Computed values

According to HSE06, a neutral O vacancy (site 2 of 3) in Sr3CaFe4O12 (P4/mmm) (40-atom cell) has a density of electronic states g(E) within roughly 0.4 eV on either side of the Fermi level of 0.059 states/eV per atom, a spin polarisation of the electronic states near the Fermi level of 99.90 % and a maximum local spin moment of 3.868 Bohr magnetons.
At the PET-OMat-S (machine-learned potential) level, neutral $\mathrm{V_{Co}}$ in Ti$_{2}$Ir$_{2}$CoCuAl$_{2}$ (P$\bar{4}$m2) (32-atom supercell, elemental reference states) shows a formation enthalpy of 0.74 eV.
According to r2SCAN, MgHgBeS$_{3}$ (11$\bar{2}$0) (P3m1) (slab thickness = 3.9 Å) has an E$_{vac}$ − E$_{CBM}$ of 3.31 eV.
At the PET-OMat-S (machine-learned potential) level, Ba$_{3}$Mg$_{5}$ZnSb$_{6}$ (P31m) shows a Voigt–Reuss–Hill shear modulus of 22.11 GPa, a Hill Young's modulus E$_{H}$ of 55.22 GPa, a highest phonon frequency at q = 0 for the cell used in the calculation of 236.5 cm⁻¹, an energy relative to the composition-weighted average of BaZn$_{2}$Sb$_{2}$ and BaMg$_{2}$Sb$_{2}$ in their P$\bar{3}$m1 forms of 3.306 meV per atom, a Poisson's ratio ν$_{H}$ in the Hill approximation of 0.249 and a speed of sound (longitudinal, polycrystalline) of 3.829 km/s.
According to HSE06, BaLaPd$_{2}$Ga$_{2}$ (11$\bar{2}$0) (P$\bar{3}$m1) (slab thickness = 6.8 Å) has a work function Φ of 2.86 eV.
According to PBEsol, PdCuSn (001) (I4/mmm) (slab thickness = 20.3 Å) has a work function Φ of 4.58 eV.
According to PBEsol, ZrTi$_{2}$Re$_{8}$Al (P3m1) has an atomic volume of 16.1 Å^3/atom.
According to AM05, a (110)-oriented slab of Nb$_{4}$Mo (~10 Å slab cut parallel to the {310} planes of the cubic parent structure) has a work function Φ of 3.21 eV.
At the r2SCAN level, Sn$_{3}$Ge$_{3}$Si (Cm) shows an E$_{form}$ of 0.07 eV/atom.
According to HISS, SrReF$_{6}$ (001) (Fm$\bar{3}$m) (slab thickness = 13.0 Å) has a VBM depth below vacuum of 7.65 eV.
According to r2SCAN, Sr2Ni4Mg5Zn (Cmmm) has an E$_{form}$ of -0.03 eV/atom.
At the HSE06 level, Fe4Pt4Pd2Mn5Ni (P2/m) (remark: not the ground state; doubtful: it includes the strain energy of another functional's geometry) shows an E$_{form}$ of -0.39 eV/atom.
According to AM05, BaSrMgPd (11$\bar{2}$0) (R3m) (slab thickness = 11.4 Å) has a surface formation energy of 0.53 J/m².
At the MS-B86bl level, a two-dimensional crystal of HfPtSe$_{3}$Te (C2/m) (layer count 2) shows a density of electronic states g(E) within roughly 0.2 eV on either side of the Fermi level of 0.201 states/eV per atom.
At the r2SCAN+rVV10 level, LaRuCo$_{2}$ (11$\bar{2}$0) (R3m) (slab thickness = 4.1 Å) (remark: doubtful: it includes the strain energy of another functional's geometry) shows a surface formation energy of 1.86 J/m².
At the PBEsol level, a neutral Cu-on-Au antisite (next to 1 Cu, 4 In and 3 Sn) in Au2CuIn2Sn (R3m) (24-atom cell) shows a density of electronic states g(E) within roughly 0.4 eV on either side of the Fermi level of 0.358 states/eV per atom.